Simulation summary

Q: What does r2SCAN give for Sn substituting for Ti (site 2 of 2) in D024 TiPt3 (space group P63/mmc) (1 in 8) (remark: doubtful: the average over energy may be far from the value at the Fermi level itself, and can even change the other way)?
A: The density of electronic states g(E) within roughly 0.4 eV on either side of the Fermi level is 0.463 states/eV per atom.

Q: What does HSE06 give for La2PbTiO6 (space group R3)?
A: The calculated largest gap near EF is 3.651 eV and the calculated highest occupied to lowest unoccupied eigenvalue gap is 3.651 eV.

Task: estimate the PET-OMAD-S (machine-learned potential) result for Ca3SiN3 (space group R-3).
Answer: C44 101.0 GPa, maximum phonon frequency at Γ (simulation cell) 702.7 1/cm, Poisson's ratio (Voigt–Reuss–Hill average) 0.204, polycrystalline longitudinal sound velocity 8.027 km/s, polycrystalline transverse sound velocity 4.896 km/s and Debye temperature derived from elastic moduli 651.1 K

Q: What does AM05 give for Ti2CoGa (space group P4/mmm)?
A: The calculated energy gap is 0.0 eV.

Q: What does PBEsol give for Cu2CdSnS2Se2 (space group Fmm2)?
A: The calculated highest occupied to lowest unoccupied eigenvalue gap is 0.032 eV.

Task: estimate the WC result for a neutral Co-on-Ta antisite in Ti2Ta2Co (space group I4/mmm) (25-atom cell) (remark: doubtful).
Answer: total spin magnetic moment of the cell 1.231 μB

Task: estimate the HSE06 result for Mo substituting for Re in NiRe2O8 (space group P-3m1) (1 of 6 replaced).
Answer: calculated largest gap near EF 3.750 eV, calculated highest occupied to lowest unoccupied eigenvalue gap 0.932 eV, total spin magnetic moment of the cell 7 μB and largest atomic spin magnetic moment 1.827 μB

Task: estimate the r2SCAN result for Sb substituting for Sn in GeSi2C2Sn (space group P63mc) (1 of 8 replaced).
Answer: unit-cell edge length a 3.506 Å, cell parameter along the c axis 17.63 Å, ⟨d⟩ from the doped site to its 4 NNs 2.170 Å and relative change in volume per atom 0.396 %

Task: estimate the r2SCAN result for Ca substituting for Mg in MgZn2S2Te (space group Imm2) (1 in 5).
Answer: unit-cell edge length a 4.036 Å, b lattice parameter 4.131 Å, cell parameter along the c axis 17.26 Å, ⟨d⟩ from the doped site to its 4 NNs 2.809 Å and relative change in volume per atom 1.849 %

Task: estimate the r2SCAN+SOC result for Mn substituting for Cu (site 1 of 4) in Pt4PdCu7 (space group P-3m1) (14.3% Mn doping).
Answer: density of electronic states g(E) within roughly 0.4 eV on either side of the Fermi level 0.454 states/eV per atom, total spin magnetic moment of the cell 4.388 μB, largest atomic spin magnetic moment 3.875 μB and largest orbital moment magnitude on any atom 0.010 μB

Task: estimate the r2SCAN+D4+SOC result for a (1 0 0)-oriented BaCuSF surface (space group P4/nmm) (16.1 Å thick).
Answer: ionization potential (IP) 3.4 eV

Q: What does PBEsol give for P substituting for N (2-fold site) in Rb2PtC4N4 (space group Imma) (1 in 16)?
A: The mean separation between the doped site and its nearest neighbour (NN) is 1.574 Å and the relative change in volume per atom is 11.11 %.

Task: estimate the r2SCAN result for Al substituting for Ge in Fe5Ge3 (space group P63/mcm) (1 of 12 replaced) (remark: doubtful).
Answer: energy of substitution -1.0 eV

Q: What does r2SCAN+rVV10 give for Ir7Ga (space group Fm-3m)?
A: The density of electronic states g(E) within roughly 0.4 eV on either side of the Fermi level is 0.783 states/eV per atom.

Task: estimate the PBEsol result for a (1 0 0)-oriented Pt6Ni5Al surface (space group C2/m) (19.4 Å thick).
Answer: density of electronic states g(E) within roughly 0.2 eV on either side of the Fermi level 1.353 states/eV per atom, near-EF spin polarization -46.08 % and largest atomic spin magnetic moment 0.672 μB

Q: What does r2SCAN give for TaTi7N4 (space group Imma) (middle one of the dopant pairs)?
A: The density of electronic states g(E) within roughly 0.4 eV on either side of the Fermi level is 0.453 states/eV per atom.

Q: What does PBEsol give for a (0001)-oriented Fe2O3 surface (space group R-3c) (6.6 Å thick)?
A: The density of electronic states g(E) within roughly 0.2 eV on either side of the Fermi level is 0.805 states/eV per atom and the largest atomic spin magnetic moment is 3.356 μB.

Task: estimate the PET-OMat-S (machine-learned potential) result for Cu4ScInAl2S4Se4 (space group C2).
Answer: volume 22 Å³ per atom

Task: estimate the HSE06 result for the (001) surface of LiGdO2 (space group Pnma) (7.9 Å film).
Answer: largest atomic spin magnetic moment 6.851 μB

Task: estimate the HSE06 result for a (10-10)-oriented Sc3Pt3CuGe2 surface (space group P-62m) (11.4 Å thick).
Answer: density of electronic states g(E) within roughly 0.2 eV on either side of the Fermi level 0.478 states/eV per atom

Task: estimate the r2SCAN+D3(BJ) result for Re substituting for Ga in α-Ga2O3 (space group R-3c) (1 in 16) (remark: doubtful).
Answer: calculated largest gap near EF 2.557 eV
In the lab, undoped Ga2O3 (α, corundum, R-3c) shows a band gap of 5.1 eV.

Task: estimate the r2SCAN+D4 result for a (1 0 0)-oriented LaInO surface (space group P4/nmm) (8.1 Å thick).
Answer: surface energy 0.8 J/m^2

Q: What does PBEsol give for N substituting for O in anti-ThCr2Si2-type La2BiO2 (1 of 10 replaced)?
A: The energy of substitution is 4.1 eV.

Q: What does HSE06 give for a (1 1 0)-oriented WIr2Al surface (space group P4/mmm) (4.0 Å thick)?
A: The density of electronic states g(E) within roughly 0.2 eV on either side of the Fermi level is 0.611 states/eV per atom.

Task: estimate the SCAN+rVV10 result for a neutral Hf vacancy (next to 3 C and 3 N) in Hf2Nb4CN5 (space group P3m1) (48-atom simulation cell).
Answer: density of electronic states g(E) within roughly 0.4 eV on either side of the Fermi level 0.288 states/eV per atom

Q: What does AM05 give for a (110) film of CdZnS2 (about 10 Å thick ({21-30} on the underlying hexagonal axes), with Te for the outermost S)?
A: The ionization potential (IP) is 5.2 eV.

Q: What does AM05 give for In substituting for Y (17-fold site) in YSi3 (space group I4/mmm) (1 of 8 replaced) (remark: doubtful: it includes the strain energy of another functional's geometry)?
A: The energy of substitution is 3.1 eV.

Task: estimate the PBEsol result for a (0 1 0)-oriented Nb2C surface (space group Pnma) (4.6 Å thick).
Answer: surface energy 3.2 J/m^2

Q: What does PBEsol give for Ba2CaBiO6 (space group R-3)?
A: The calculated energy gap is 0.0 eV.

Task: estimate the r2SCAN result for As substituting for Ge in CuAl2-type FeGe2 (1 of 16 replaced).
Answer: density of electronic states g(E) within roughly 0.4 eV on either side of the Fermi level 0.413 states/eV per atom, near-EF spin polarization -6.20 %, total spin magnetic moment of the cell 13.93 μB and largest atomic spin magnetic moment 2.103 μB

Task: estimate the optB86b-vdW+U result for MgCrP2O7 (space group C2).
Answer: largest atomic spin magnetic moment 3.766 μB

Q: What does rev-vdW-DF2 give for a neutral Hf vacancy in HfIr3B4 (space group P-3) (48-atom simulation cell)?
A: The density of electronic states g(E) within roughly 0.4 eV on either side of the Fermi level is 0.193 states/eV per atom.